Simulation summary

[WC] Zr2WVO8 (Cmmm, no. 65): volume = 12 Å³ per atom
[PBE] In3AlP2Sb2 (R3m, no. 160), uniaxial strain ε = -1% along [11-20]: ΔE vs. the undeformed cell = 0.439 meV/atom, uniaxial stress (+ tensile, − compressive) = -0.561 GPa